r2SCAN run on NiAs-type platinum monobismuthide [P6_3/mmc] finished: calculated density = 14.58 g/cm³, decomposition energy ΔEd (compound minus competing phases) = -54 meV atom⁻¹, cohesive energy (E_coh) = 4.26 eV/atom, DOS at EF = 0.44 per eV per atom
r2SCAN run on Ta2SiC [P6_3/mmc] finished: calculated density = 12.17 g/cm³, decomposition energy ΔEd (compound minus competing phases) = 67 meV atom⁻¹, cohesive energy (E_coh) = 7.58 eV/atom, DOS at EF = 0.28 per eV per atom
r2SCAN run on OsScP [R3] finished: calculated density = 9.89 g/cm³, decomposition energy ΔEd (compound minus competing phases) = 33 meV atom⁻¹, cohesive energy (E_coh) = 6.27 eV/atom, DOS at EF = 0.12 per eV per atom
r2SCAN run on CdNaKO2 [C2/m] finished: calculated density = 4.04 g/cm³, decomposition energy ΔEd (compound minus competing phases) = 22 meV atom⁻¹, cohesive energy (E_coh) = 3.04 eV/atom
r2SCAN run on Y2HfN3 [Immm] finished: calculated density = 8.22 g/cm³, decomposition energy ΔEd (compound minus competing phases) = 22 meV atom⁻¹, cohesive energy (E_coh) = 6.79 eV/atom, DOS at EF = 0.18 per eV per atom
r2SCAN run on hcp rhenium finished: calculated density = 21.04 g/cm³, cohesive energy (E_coh) = 7.54 eV/atom, DOS at EF = 0.713 per eV per atom [expt.: density 21.02 g/cm³ (at STP), cohesive energy 8.1 eV per atom (sublimation energy)]
r2SCAN run on Dy5Si2BO13 [Pm] finished: calculated density = 7.33 g/cm³, decomposition energy ΔEd (compound minus competing phases) = 17 meV atom⁻¹
r2SCAN run on RhMg2Sr [Cmcm] finished: calculated density = 4.06 g/cm³, decomposition energy ΔEd (compound minus competing phases) = -3 meV atom⁻¹, cohesive energy (E_coh) = 2.99 eV/atom, DOS at EF = 0.48 per eV per atom
r2SCAN run on Ag2CaS2 [P-3m1] finished: calculated density = 5.13 g/cm³, decomposition energy ΔEd (compound minus competing phases) = 21 meV atom⁻¹, cohesive energy (E_coh) = 3.78 eV/atom
r2SCAN+rVV10 run on Pd3Mg5 [I4/mcm] finished: calculated density = 5.25 g/cm³, decomposition energy ΔEd (compound minus competing phases) = 47 meV atom⁻¹, cohesive energy (E_coh) = 3.31 eV/atom, DOS at EF = 0.34 per eV per atom
r2SCAN run on CrSi23O48 [C2] finished: calculated density = 2.66 g/cm³, decomposition energy ΔEd (compound minus competing phases) = 18 meV atom⁻¹, cohesive energy (E_coh) = 6.40 eV/atom
r2SCAN run on Y8Si11 [Imm2] finished: calculated density = 4.35 g/cm³, decomposition energy ΔEd (compound minus competing phases) = 4 meV atom⁻¹, cohesive energy (E_coh) = 5.22 eV/atom, DOS at EF = 0.38 per eV per atom